DFT results

formula, symmetry, system, theory, mean outward shift of the defect site's first shell of neighbours [Å], largest shift of a host atom [Å]
Pd9AuIn2, P4/mmm, "neutral In vacancy, 24-atom cell", r²SCAN, -0.041, 0.066